[PET-MAD-S 1.6 (machine-learned potential)] VPtAl₂ (P4/mmm): elastic modulus C44 = 101.0 GPa, ν_VRH = 0.290, longitudinal wave speed cL in a polycrystal = 5.726 km s⁻¹, transverse elastic wave velocity in the polycrystal = 3.111 km s⁻¹, elastic Debye temperature θD = 426.4 K
[r²SCAN] Ca₂AgSi (Fm-3m): elastic modulus C44 = 38.37 GPa, ν_VRH = 0.294, longitudinal wave speed cL in a polycrystal = 4.608 km s⁻¹, transverse elastic wave velocity in the polycrystal = 2.490 km s⁻¹, elastic Debye temperature θD = 287.8 K
[PET-OMAD-S (machine-learned potential)] RbLiHgTe₂ (I-4m2): elastic modulus C44 = 6.81 GPa, ν_VRH = 0.300, longitudinal wave speed cL in a polycrystal = 2.342 km s⁻¹, transverse elastic wave velocity in the polycrystal = 1.252 km s⁻¹, elastic Debye temperature θD = 132.6 K
[PBEsol] B2 ScZn: elastic modulus C44 = 72.86 GPa, ν_VRH = 0.260, longitudinal wave speed cL in a polycrystal = 5.379 km s⁻¹, transverse elastic wave velocity in the polycrystal = 3.065 km s⁻¹, elastic Debye temperature θD = 386.7 K
[PET-OMAD-S (machine-learned potential)] SrMgZn₂Ge₂ (P-3m1): elastic modulus C44 = 21.34 GPa, ν_VRH = 0.307, longitudinal wave speed cL in a polycrystal = 4.056 km s⁻¹, transverse elastic wave velocity in the polycrystal = 2.141 km s⁻¹, elastic Debye temperature θD = 262.1 K
[PET-OMat-S (machine-learned potential)] PdNiGa (P4/nmm): elastic modulus C44 = 32.21 GPa, ν_VRH = 0.387
[PET-MAD-S 1.6 (machine-learned potential)] Ga₂B₅N₆P (R3m): elastic modulus C44 = 148.6 GPa, ν_VRH = 0.251, empirical-model Hv = 23.33 GPa, longitudinal wave speed cL in a polycrystal = 10.22 km s⁻¹, transverse elastic wave velocity in the polycrystal = 5.889 km s⁻¹, elastic Debye temperature θD = 964.8 K
[PBEsol] InAl₄AsSb₄ (R3m): elastic modulus C44 = 24.62 GPa, ν_VRH = 0.281, empirical-model Hv = 4.140 GPa, longitudinal wave speed cL in a polycrystal = 4.463 km s⁻¹, transverse elastic wave velocity in the polycrystal = 2.465 km s⁻¹, elastic Debye temperature θD = 266.6 K
[PET-OMat-S (machine-learned potential)] Ge₃C (P-3m1): elastic modulus C44 = 41.11 GPa, ν_VRH = 0.234, longitudinal wave speed cL in a polycrystal = 4.905 km s⁻¹, transverse elastic wave velocity in the polycrystal = 2.891 km s⁻¹, elastic Debye temperature θD = 364.1 K
[PET-MAD-S 1.6+D3(BJ) (machine-learned potential)] SrGa₂S₄ (I422): elastic modulus C44 = 26.10 GPa, ν_VRH = 0.240, longitudinal wave speed cL in a polycrystal = 4.607 km s⁻¹, transverse elastic wave velocity in the polycrystal = 2.694 km s⁻¹, elastic Debye temperature θD = 312.1 K
[MACE-MPA-0 (machine-learned potential)] NaLi₂MoF₆ (R-3): elastic modulus C44 = 21.24 GPa, ν_VRH = 0.290, longitudinal wave speed cL in a polycrystal = 5.092 km s⁻¹, transverse elastic wave velocity in the polycrystal = 2.767 km s⁻¹, elastic Debye temperature θD = 391.1 K
[MACE-MPA-0 (machine-learned potential)] LaLu₂In (P4/mmm): elastic modulus C44 = 38.48 GPa, ν_VRH = 0.280, longitudinal wave speed cL in a polycrystal = 3.034 km s⁻¹, transverse elastic wave velocity in the polycrystal = 1.677 km s⁻¹, elastic Debye temperature θD = 179.9 K
[PET-OMat-S+D3(BJ) (machine-learned potential)] LiCd2AlS4 (I-42m): elastic modulus C44 = 28.17 GPa, ν_VRH = 0.338, longitudinal wave speed cL in a polycrystal = 4.625 km s⁻¹, transverse elastic wave velocity in the polycrystal = 2.287 km s⁻¹, elastic Debye temperature θD = 272.5 K
[PBEsol] GaInS₂ (R3m): elastic modulus C44 = 27.36 GPa, ν_VRH = 0.286, longitudinal wave speed cL in a polycrystal = 4.318 km s⁻¹, transverse elastic wave velocity in the polycrystal = 2.364 km s⁻¹, elastic Debye temperature θD = 289.4 K
[MACE-MPA-0 (machine-learned potential)] BSi₂P (I-42d): elastic modulus C44 = 74.59 GPa, ν_VRH = 0.282, empirical-model Hv = 8.848 GPa, longitudinal wave speed cL in a polycrystal = 8.445 km s⁻¹, transverse elastic wave velocity in the polycrystal = 4.653 km s⁻¹, elastic Debye temperature θD = 625.6 K
[EAM (force field)] Ta₅Mo (P-3m1): elastic modulus C44 = 67.97 GPa, ν_VRH = 0.335, longitudinal wave speed cL in a polycrystal = 4.379 km s⁻¹, transverse elastic wave velocity in the polycrystal = 2.181 km s⁻¹, elastic Debye temperature θD = 280.4 K
[PET-MAD-S 1.6 (machine-learned potential)] NaBaTeF (P4/nmm): elastic modulus C44 = 20.56 GPa, ν_VRH = 0.271, longitudinal wave speed cL in a polycrystal = 3.467 km s⁻¹, transverse elastic wave velocity in the polycrystal = 1.943 km s⁻¹, elastic Debye temperature θD = 213.2 K
[MACE-MPA-0 (machine-learned potential)] BaNiSnGe₂ (I4mm): elastic modulus C44 = 34.43 GPa, ν_VRH = 0.282, longitudinal wave speed cL in a polycrystal = 4.026 km s⁻¹, transverse elastic wave velocity in the polycrystal = 2.217 km s⁻¹, elastic Debye temperature θD = 259.2 K
[MACE-MPA-0 (machine-learned potential)] Mg₄IrNiIn₂ (P-6m2): elastic modulus C44 = 27.91 GPa, ν_VRH = 0.320, longitudinal wave speed cL in a polycrystal = 4.115 km s⁻¹, transverse elastic wave velocity in the polycrystal = 2.119 km s⁻¹, elastic Debye temperature θD = 262.7 K
[MACE-MPA-0 (machine-learned potential)] BiGeTe₂ (R-3m): elastic modulus C44 = 38.67 GPa, ν_VRH = 0.312, longitudinal wave speed cL in a polycrystal = 3.075 km s⁻¹, transverse elastic wave velocity in the polycrystal = 1.608 km s⁻¹, elastic Debye temperature θD = 171.4 K
[PBEsol] CuInSn (F-43m): elastic modulus C44 = 22.73 GPa, ν_VRH = 0.345, longitudinal wave speed cL in a polycrystal = 3.703 km s⁻¹, transverse elastic wave velocity in the polycrystal = 1.803 km s⁻¹, elastic Debye temperature θD = 218.6 K
[PET-MAD-S 1.6 (machine-learned potential)] Mg₂Zr₂Au₂AgZn (P-4m2): elastic modulus C44 = 39.83 GPa, ν_VRH = 0.371, longitudinal wave speed cL in a polycrystal = 3.810 km s⁻¹, transverse elastic wave velocity in the polycrystal = 1.727 km s⁻¹, elastic Debye temperature θD = 219.2 K
[PBEsol] Lu2ScInN4 (P4/mmm): elastic modulus C44 = 135.6 GPa, ν_VRH = 0.210, longitudinal wave speed cL in a polycrystal = 6.256 km s⁻¹, transverse elastic wave velocity in the polycrystal = 3.791 km s⁻¹, elastic Debye temperature θD = 536.4 K
[r²SCAN] Mn₃Ni₂ (P4/mmm) (remark: doubtful): elastic modulus C44 = 120.2 GPa, ν_VRH = 0.242, longitudinal wave speed cL in a polycrystal = 5.558 km s⁻¹, transverse elastic wave velocity in the polycrystal = 3.243 km s⁻¹, elastic Debye temperature θD = 456.3 K